First-principles data

With M11, we obtain for an As dopant on a S site (next to 2 Ag and 2 Pt) in Pt₂AgS₄ (P2/m) (1 in 16) a theoretical largest eigenvalue gap in the neighborhood of the Fermi level of 4.946 eV, a theoretical energy separation between the highest filled and lowest empty states of 4.946 eV, a total magnetization of the cell of 1 μ_B and a largest local spin magnetic moment μ_spin of 0.345 μ_B.

With HISS, we obtain for a neutral Ru-on-Te antisite defect (3-fold site) in Ru₃Te₈ (R3̄) (33-atom cell) a theoretical largest eigenvalue gap in the neighborhood of the Fermi level of 0.223 eV and a theoretical energy separation between the highest filled and lowest empty states of 0.019 eV.

With HISS, we obtain for LuGaB₂O₅N (P1) (far pair) a theoretical largest eigenvalue gap in the neighborhood of the Fermi level of 4.139 eV, a theoretical energy separation between the highest filled and lowest empty states of 4.139 eV, a total magnetization of the cell of 2 μ_B and a largest local spin magnetic moment μ_spin of 0.522 μ_B.

With HSE06, we obtain for a neutral Bi-on-Ag antisite in Cs4Ag2PBi (Amm2) (32-atom cell) a theoretical largest eigenvalue gap in the neighborhood of the Fermi level of 0.904 eV and a theoretical energy separation between the highest filled and lowest empty states of 0.904 eV.